Simulation summary

HSE06 ΔSCF on r²SCAN+rVV10 geometries predicts that a surface O atom (bonded to H and 3 Hf; donating an H bond to Cl; 2.5 Å below the adsorbate-free surface's top heavy atom) beside intact adsorbed SiMeCl3 on amorphous HfO<sub>2</sub> with 6.7 OH groups/nm² (coverage = 0.84/nm2) (remark: its lab check passed, but had no case like this; one small patch, and a learned potential made the glass; at best metastable, as a reacted form is lower; a bond of the surface opens) has a BE(O 1s) relative to E<sub>vac</sub> of the surface prior to adsorption (single-line experimental calibration) of 536.78 eV and an O 1s CLS relative to the substrate component of 2.44 eV.
PBEsol ΔSCF on r²SCAN+rVV10 geometries gives a surface O atom (bonded to Si, and to Si of the adsorbate; 0.1 Å above the adsorbate-free surface's top heavy atom) beside the adsorbed product of the step O-SiH2(NEt2)* + O3 → O-SiH(NEt2)(OOOH)* (earlier: SiH2(NEt2)2 binds at O-H and loses NEt2 as HNEt2) on α-cristobalite SiO2(101) with 4.9 single silanols per nm² (coverage 0.61 per nm²) (remark: its lab check passed, but had no case like this; the product may have lower forms) a BE(O 1s) relative to E<sub>vac</sub> of the surface prior to adsorption (single-line experimental calibration) of 538.03 eV and an O 1s CLS relative to the substrate component of 0.09 eV.
RPBE ΔSCF on r²SCAN+rVV10 geometries gives a surface O atom (bonded to 3 Ir, and to Si of the adsorbate; 0.3 Å above the adsorbate-free surface's top heavy atom) beside intact adsorbed SiBr4 on Ir(111)-(2×2) with 0.25 ML of O in fcc sites (coverage = 0.98/nm2) (remark: its lab check passed, but had no case like this; at best metastable, as a reacted form is lower) an O 1s binding energy (referenced to the Fermi level, calibrated to one measured line) of 530.30 eV.
HSE06 ΔSCF on r²SCAN+rVV10 geometries gives a surface O atom (bonded to H and 2 La, and to Si of the adsorbate; donating an H bond to O; 0.2 Å above the adsorbate-free surface's top heavy atom) beside the adsorbed product of the step O-H* + Si2Cl6 → O-Si(SiCl3)Cl2* + HCl (SiCl3 = trichlorosilyl) on hydroxylated (0001) slab of hexagonal La<sub>2</sub>O<sub>3</sub> (OH coverage: 10.0 nm⁻²) (coverage = 0.83/nm2) (remark: its lab check passed, but had no case like this; one of several forms of this termination; the surface is metastable, as it has a lower form; the product may have lower forms; a little less sure, as it converged slowly) a BE(O 1s) relative to E<sub>vac</sub> of the surface prior to adsorption (single-line experimental calibration) of 535.32 eV.